[HSE06 on r2SCAN geometries] amorphous 1:3:2 indium-gallium-zinc oxide, O atom (bonded to 2 Ga and 1 Zn; 2.64 Å from the defect) at an O vacancy (charge +2; the missing O was bonded to 3 Ga and 1 Zn; nearest metals Ga at 2.1 Å, Ga at 2.3 Å, Ga at 2.3 Å, Zn at 2.4 Å and Ga at 3.0 Å) (remark: such values missed their lab check; a learned potential made the glass): nuclear quadrupole coupling constant C_Q of ¹⁷O = 5.26 MHz
[B3LYP-D4/C-PCM] the first transition state in the aqueous cleavage of the Hf-N bond of Hf(OH)3-NHHf(OH)3 (a cluster model of the oxidised surface of a nitride of Hf) by HF with H3O⁺, 3 further explicit waters, etchant at 1 mol/L, its parts already together, a path on which the metal first binds the new group; at this point: Hf-F forms: imaginary frequency magnitude = 123 cm⁻¹, angle between the forming bond and the leaving-group bond = 66 degrees
[r2SCAN meta-GGA] monoclinic hafnium oxide, Ti-Mg pair (TiHf–MgHf), in the q = 0 charge state (remark: such values missed their lab check): O 1s binding energy shift relative to defect-free bulk in the initial-state approximation (single atom 1.2 Å from the defect centre) = 0.05 eV, O 1s binding energy shift relative to defect-free bulk in the initial-state approximation (single atom 1.9 Å from the defect centre) = 1.96 eV, O 1s binding energy shift relative to defect-free bulk in the initial-state approximation (single atom 2.3 Å from the defect centre) = 0.31 eV, O 1s binding energy shift relative to defect-free bulk in the initial-state approximation (single atom 2.6 Å from the defect centre) = -0.43 eV, initial-state O 1s core-level binding-energy shift relative to the perfect crystal (single atom 2.9 Å from the defect center, lower value of the 2 inequivalent sites at that distance) = -0.16 eV, initial-state O 1s core-level binding energy shift relative to the pristine crystal for an atom 2.9 Å from the defect center (higher value of 2 inequivalent site types at that distance) = 0.38 eV
[ωB97M-V//r2SCAN+rVV10] 5-coordinated surface site of GaF3 (01-12), reaction Ga(NH2)2* + F* → Ga vacancy + GaF(NH2)2(g) at a top Ga atom (originally bonded to 5 F), 2.01 nm² surface cell (remark: not checked against measurements; a state may be metastable): desorption energy of the volatile etch product = 5.49 eV
[r2SCAN meta-GGA] monoclinic ZrO2 in P21/c, N on O's site next to Si on Zr's site, in its lowest form at each charge (remark: not checked against measurements): lowest eigenvalue of the elastic dipole tensor in charge state -1, with the Fermi level at the VBM (positive for lattice expansion) = -3.6 eV, middle principal elastic dipole moment at charge -1, Fermi level at VBM (sign convention: positive expands the crystal) = 3.7 eV, highest elastic dipole principal value for the defect with charge -1, Fermi level at the top of the valence band (expansion positive) = 10.2 eV
[r2SCAN ΔSCF on HSE06 geometries] Al2O3 on In0.5Ga0.5As(001) with cation termination, O atom (bonded to 3 Al at 1.79 to 1.89 Å; 2.8 Å from the defect's centre; 2.6 Å into the amorphous Al2O3 from the interface) at an O vacancy (charge 0; 0.8 Å into the amorphous Al2O3 from the interface) in a stack (remark: atoms' shifts narrowly missed their lab check; one small model of the interface; the alloy is an ordered stand-in; atoms move off their sites): O 1s binding energy shift with respect to the same atom without the defect = 0.10 eV
[r2SCAN on HSE06 geometries] hexagonal lanthanum oxide, Hf-Hf pair (HfLa–HfLa), charge -1, spin 1/2, about C1 symmetry, nucleus: La with 7 O at 2.29 to 2.66 Å, 6.62 Å from the atom with the most spin (remark: this charge is never the stable one; the cell is far too small for this state): integrated spin magnetization in the atom's Voronoi volume = 0.005 electrons
[transition-state theory on r2SCAN+rVV10] hydroxyl-terminated α-Al2O3(0001), 15.3 bridging OH per nm², reaction Co(CO)3(NO) → Co(CO)2(NO)* + CO (neutral ligand's displacement), 1.37 nm² surface cell (remark: not checked against measurements): log10 of the gas-surface reaction rate in s⁻¹ per free site at a reactant gas pressure of 1 Torr and 100 °C = -11.1, log10 of the gas-surface reaction rate in s⁻¹ per free site at a reactant gas pressure of 1 Torr and 200 °C = -8.4, log10 of the gas-surface reaction rate in s⁻¹ per free site at a reactant gas pressure of 1 Torr and 300 °C = -6.6, log10 of the gas-surface reaction rate in s⁻¹ per free site at a reactant gas pressure of 1 Torr and 400 °C = -5.3, log10 of the rate coefficient in s⁻¹ for crossing the barrier out of the adsorbed state at 100 °C = -5.2, log10 of the rate coefficient in s⁻¹ for crossing the barrier out of the adsorbed state at 200 °C = -1.3